Calculated properties

Crystal & Space group & Case & Functional & Remark & Result \\
\hline
In2O3 (Ia-3) with Sb on 1.56% of the In sites (4.8×10²⁰ cm⁻³) & - & periodic array of neutral dopants, site beside 6 O, at the undoped r2SCAN lattice, no spin-orbit coupling & LAK on r2SCAN geometries & not checked against measurements & computed intrinsic band gap of the host material 1.917 eV \\
porous organosilicate glass (SiCOH) with two methyl groups to three Si (modelled as Si27C18O45H54) & - & one NO molecule, at one cell's bottleneck, centred 3.03 Å from the nearest atom of the undisturbed glass, closest contact O to H 2.99 Å, at the transition state & r2SCAN+rVV10 & the glass is a bond-switching model; the search can miss sites where the gas takes an electron or reacts; a lower path may be missing; the top is approximate, as no saddle converged & atoms-in-molecules (AIM) net molecular charge 0.00 e; fraction of the free-molecule spin retained on the molecule 0.99; intramolecular bond distance 1.165 Å; largest shift in position of a host atom 0.11 Å; glass strain energy 0.00 eV \\
a-Ga-Zn-O (cation ratio Ga:Zn = 5:1) & - & 102 O atoms, pristine, quenched model 7 & LAK on r2SCAN geometries & such values missed their lab check; a learned potential made the glass & mean absolute C_Q(¹⁷O) (all sites) 4.90 MHz; mean abs(C_Q) of ¹⁷O (92 sites, O–metal CN = 3) 5.09 MHz; mean abs(C_Q) of ¹⁷O (9 sites, O–metal CN = 4) 3.02 MHz \\
a single Nb adatom on α-cristobalite SiO2(101) with 4.9 single silanols per nm² & - & unreacted with the surface & rev-vdW-DF2 & the same calculation in r2SCAN+rVV10 missed its lab check; rests on an intact structure that is metastable against reacting with the surface; the program warned about an electronic state & adatom adsorption energy vs. free atom, sign chosen so that positive means bound 1.04 eV \\
interphase-boundary diffusion of O along coincidence-matched Ru(0001)/Ti-terminated TiN(111) & - & coincidence-site match of 16:13 surface cells, θ = 13.9°, TiN strain 0.3%, 0.3% & DFT (PBEsol) & the same calculation in r2SCAN missed its lab check; an idealized interface & energy penalty for substitutional occupancy by O relative to its most stable state there 1.52 eV; interstitial oxygen energy relative to the most stable oxygen state there 0.00 eV \\
GaBrF$_{2}$···BBr$_{2}$F product complex formed by gas-phase ligand exchange between GaF$_{3}$ and BBr$_{3}$ & - & 2S+1 = 1 & r2SCAN-D4//ωB97X-D3(BJ) & not checked against measurements & enthalpy relative to the separated reactants at 298 K -139.6 kJ/mol \\
a-In-Zn-O (cation ratio In:Zn = 5:1) & - & O atom (bonded to 4 In at 2.17 to 2.22 Å), pristine, quenched model 6 & LAK on r2SCAN geometries & such values missed their lab check; a learned potential made the glass & ¹⁷O quadrupolar coupling constant C_Q -1.41 MHz \\
bare (0001) face of beta-Si$_{3}$N$_{4}$ & - & surface Si atom (bonded to 3 N, and to O of the adsorbate; 0.3 Å below the adsorbate-free surface's top heavy atom; Si-N 1.61 to 1.80 Å, Si-adsorbate O 1.71 Å) beside intact adsorbed CoCp(CO)2, at a coverage of 0.67/nm² & HSE06 ΔSCF on r2SCAN+rVV10 geometries & its lab check passed, but had no case like this; the surface is metastable, as it has a lower form & E$_{B}$(Si 2p3/2) (adsorbate-free surface E$_{vac}$ = 0, calibrated to one experimental line) 106.81 eV; Si 2p3/2 relative binding energy (substrate line set to zero) 0.00 eV \\
interstitial H near the interface of SiO2 on relaxed Si0.25Ge0.75(001) & - & depth of 1.2 Å in amorphous SiO$_{2}$ from interface 2, 1 Ge neighbor(s) in charge state +1, 1 Si neighbor(s) in charge state -1 & HSE06 hybrid DFT & one site in one model; its rebonding leaves an atom further out short of a bond; this method missed its lab check & isotropic 73Ge hyperfine parameter at the most spin-polarized atom in charge state 0 -117.2 MHz \\
amorphous oxide with a metal composition of In:Ga:Zn = 1:1:2 & - & O atom (bonded to 1 Ga and 3 Zn; 3.01 Å from the defect) at an O vacancy holding two H (charge +2; as one H on metal and a hydroxyl; the missing O was bonded to 1 In, 1 Ga and 2 Zn; nearest metals Zn at 2.0 Å, Zn at 2.0 Å, In at 2.2 Å, Ga at 2.4 Å and Zn at 3.4 Å) & r2SCAN meta-GGA & such values missed their lab check; a learned potential made the glass & ¹⁷O quadrupolar coupling constant C_Q 3.40 MHz; electric field gradient asymmetry parameter 0.69 \\
Ru$_{2}$Al$_{3}$ & I4/mmm, No. 139 & freestanding 2.86-nm-thick (001)-oriented thin film, 20 atomic layers thick, terminated on each side by Al 1.26 Å above the next Ru plane before relaxation, current in the [110] direction at 300 K & PBEsol on rescaled r2SCAN geometries & not checked against measurements & ballistic conductance divided by width (G$_{b}$/W) 18.3 G₀/nm; conductance per unit cross-section in the ballistic limit 0.498 ×10¹⁵ S/m²; per-area ballistic conductance ratio (G/A)/(G/A)_bulk 0.961; conductivity normalised by its bulk value at the same constant τ 1.01 \\
ordered AlSb$_{0.5}$As$_{0.5}$ & P$\bar{4}$m2, No. 115 & O-on-As substitution ($\mathrm{O_{As}}$), ordered structure, atoms exchanged with the bulk elements & HSE06 hybrid DFT & not checked against measurements & E$_{form}$ (E$_{F}$ at midgap) -0.97 eV; q minimizing the formation energy E$_{f}$(q) at E$_{F}$ = E$_{g}$/2 above the VBM 1 e; formation energy (charge +1, Fermi level at VBM) -1.64 eV; formation energy (charge -1, Fermi level at VBM) -0.14 eV \\